Computed values

Q: What does mBEEF give for HgMg3Te4 (P-43m)?
A: The energy of formation is -0.8 eV per atom.